First-principles data

ωB97M-V//ωB97X-D3(BJ) run on dissociative electron capture by gaseous MoSCl2 to give MoSCl + Cl⁻ (remark: not checked against measurements) finished: thermodynamic threshold (T = 0 K) = 0.52 eV
B2GP-PLYP-D3(BJ)//ωB97X-D3(BJ) run on gas-phase DEA reaction SiClI3 + e⁻ → SiI3⁻ + Cl (remark: not checked against measurements) finished: thermodynamic threshold (T = 0 K) = 1.05 eV
B2GP-PLYP-D3(BJ)//ωB97X-D3(BJ) run on dissociative ionization of gaseous FeH(CO)2 to FeH(CO)⁺ + CO + 2e⁻ by electron impact (remark: not checked against measurements; a ground state's spin is unsure; spin-contaminated) finished: thermodynamic threshold (T = 0 K) = 8.36 eV
CCSD(T)//ωB97X-D3(BJ) run on gas-phase DEA reaction NbO(OH)2 + e⁻ → Nb(OH)2⁻ + O (remark: not checked against measurements; some of this molecule's thresholds have a large triples correction; spin-contaminated) finished: thermodynamic threshold (T = 0 K) = 6.88 eV
ωB97M-V//ωB97X-D3(BJ) run on gas-phase dissociative ionization e⁻ + Ta(NtBu)(NEt2)2 → Ta(NtBu)(NEt2) + NEt2⁺ (rearranged) + 2 e⁻ (remark: not checked against measurements) finished: thermodynamic threshold (T = 0 K) = 9.06 eV
r2SCAN-D4//ωB97X-D3(BJ) run on gas-phase DI channel e⁻ + MoCl2(OH) → 2e⁻ + MoCl(OH)⁺ + Cl (remark: not checked against measurements) finished: thermodynamic threshold (T = 0 K) = 12.03 eV
ωB97M-V//ωB97X-D3(BJ) run on gas-phase dissociative electron attachment e⁻ + GeH3(iBu) → GeH2(iBu) + H⁻ (remark: not checked against measurements) finished: thermodynamic threshold (T = 0 K) = 2.79 eV
CCSD(T)//ωB97X-D3(BJ) run on dipolar dissociation (DD) channel e⁻ + TeOF4 → F⁻ + [TeOF3]⁺ + e⁻ (gas phase) (remark: not checked against measurements; a ground state's spin is unsure) finished: thermodynamic threshold (T = 0 K) = 11.08 eV
r2SCAN-D4//ωB97X-D3(BJ) run on process GeCl3(OCH2CF3)(g) + e⁻ → GeCl2(OCH2CF3)(g) + Cl⁺(g) + 2e⁻ (remark: not checked against measurements) finished: thermodynamic threshold (T = 0 K) = 16.73 eV
B2GP-PLYP-D3(BJ)//ωB97X-D3(BJ) run on dissociative electron capture by gaseous CFCl2I to give CFCl2 + I⁻ (remark: not checked against measurements) finished: thermodynamic threshold (T = 0 K) = -1.10 eV
B2GP-PLYP-D3(BJ)//ωB97X-D3(BJ) run on gas-phase ion-pair formation e⁻ + ZrCl3(Me-amd) → ZrCl2(Me-amd)⁺ + Cl⁻ + e⁻, Me-amd: N,N'-dimethylacetamidinato (remark: not checked against measurements) finished: thermodynamic threshold (T = 0 K) = 7.09 eV
B2GP-PLYP-D3(BJ)//ωB97X-D3(BJ) run on the gas-phase dissociative ionization e⁻ + YI → Y⁺ + I + 2 e⁻ (remark: not checked against measurements; includes a large, rough spin-orbit shift; a ground state's spin is unsure) finished: thermodynamic threshold (T = 0 K) = 9.99 eV
ωB97M-V//ωB97X-D3(BJ) run on the gas-phase dissociative electron attachment e⁻ + AsCl2Br → AsClBr + Cl⁻ (remark: not checked against measurements) finished: thermodynamic threshold (T = 0 K) = -0.47 eV
ωB97M-V//ωB97X-D3(BJ) run on gas-phase ion-pair formation e⁻ + MoCpCl(CO) → MoCl(CO)⁺ + Cp⁻ + e⁻ (remark: not checked against measurements) finished: thermodynamic threshold (T = 0 K) = 9.91 eV
B2GP-PLYP-D3(BJ)//ωB97X-D3(BJ) run on dissociative electron capture by gaseous CHBr2 to give CBr2 + H⁻ (remark: not checked against measurements) finished: thermodynamic threshold (T = 0 K) = 3.23 eV
ωB97M-V//ωB97X-D3(BJ) run on the gas-phase dissociative ionization e⁻ + SiH3(NEtMe) → SiH3 + NEtMe⁺ (rearranged) + 2 e⁻ (remark: not checked against measurements) finished: thermodynamic threshold (T = 0 K) = 8.99 eV
ωB97M-V//ωB97X-D3(BJ) run on gas-phase dissociative ionization e⁻ + ZnEt(NiPr2) → ZnEt + NiPr2⁺ (rearranged) + 2 e⁻ (remark: not checked against measurements) finished: thermodynamic threshold (T = 0 K) = 8.16 eV
B2GP-PLYP-D3(BJ)//ωB97X-D3(BJ) run on gas-phase dissociative electron attachment e⁻ + MeCp → C6H6 (SMILES CC1=CC=C[C]1) + H⁻, parent molecule: methylcyclopentadienyl radical (remark: not checked against measurements) finished: thermodynamic threshold (T = 0 K) = 4.30 eV
CCSD(T)//ωB97X-D3(BJ) run on the gas-phase dissociative ionization e⁻ + SnH3 → SnH2 + H⁺ + 2 e⁻ (remark: not checked against measurements) finished: thermodynamic threshold (T = 0 K) = 15.61 eV
r2SCAN-D4//ωB97X-D3(BJ) run on gas-phase dissociative ionization e⁻ + isoprene → CH3CCH2 + C2H3⁺ + 2 e⁻, parent molecule: 2-methyl-1,3-butadiene finished: thermodynamic threshold (T = 0 K) = 13.20 eV
B2GP-PLYP-D3(BJ)//ωB97X-D3(BJ) run on gas-phase dissociative electron attachment e⁻ + IrCp(CO)(py) → Ir(CO)(py) + Cp⁻, py: pyridine (remark: not checked against measurements) finished: thermodynamic threshold (T = 0 K) = 1.46 eV
r2SCAN-D4//ωB97X-D3(BJ) run on gas-phase DI channel e⁻ + YCl2 → 2e⁻ + YCl⁺ + Cl (remark: not checked against measurements) finished: thermodynamic threshold (T = 0 K) = 11.57 eV
r2SCAN-D4//ωB97X-D3(BJ) run on gas-phase dissociative ionization e⁻ + mmp → CH3OCH2C(O)CH3 + CH3⁺ + 2 e⁻, parent molecule: 1-methoxy-2-methyl-2-propoxyl radical (remark: not checked against measurements) finished: thermodynamic threshold (T = 0 K) = 10.40 eV
r2SCAN-D4//ωB97X-D3(BJ) run on gas-phase ion-pair formation e⁻ + BH(OiPr) → BH⁻ + OiPr⁺ (rearranged) + e⁻ (remark: not checked against measurements) finished: thermodynamic threshold (T = 0 K) = 10.64 eV